{"formula": "diamond cubic Si", "sg": "Fd-3m", "case": "Pt on Si's site, charge +1, spin 1/2, about C3v symmetry, nucleus: Si with 3 Si at 2.35 to 2.36 Å and 1 Pt at 2.37 Å, with the most spin", "xc": "DD-PBE0 on HSE06 geometries", "net spin on the atom (in its Voronoi cell) [electrons]": 0.205}